DFT results

formula & space group & case & theory & remark & top optical phonon [cm-1] \\
\hline
hafnium zirconate & P-4m2 & +1% biaxial strain in the (001) plane & GGA-PBEsol & without LO-TO splitting & 646 \\